Calculated properties

Compound & Symmetry & Case & Functional & Energy above the competing phase assemblage in the local-density approximation [meV/atom] \\
\hline
Sc2HfIr & #63 & compare: mixture & LDA against the same mixture relaxed again & 104 \\
BeSiP2 & I-42d & compare: mixture & LDA against the same mixture & -133 \\
Ni2ZrSb & #194 & compare: mixture & LDA against the same mixture relaxed again & -9 \\
ZnGa2GeAs4 & #82 & compare: mixture & LDA against the same mixture relaxed again & 7 \\
Ti2BO & #63 & compare: mixture & LDA against the same mixture relaxed again & 44 \\
Y5Ni10Al2 & #44 & compare: mixture & LDA against the same mixture relaxed again & 62 \\
hafnium carbodiimide (Hf(CN2)2) & #136 & compare: mixture & LDA against the same mixture relaxed again & 60 \\
MgNi2Ga & #225 & compare: mixture & LDA against the same mixture relaxed again & 42 \\
Mn2TiSi4O12 & P-1 & compare: mixture & LDA against the same mixture relaxed again & 50 \\
Sm3Y2Pt2Bi & #121 & compare: mixture & LDA against the same mixture relaxed again & 22 \\
Cs2Ba25Ti2O28 & P4mm & compare: mixture & LDA against the same mixture relaxed again & 23 \\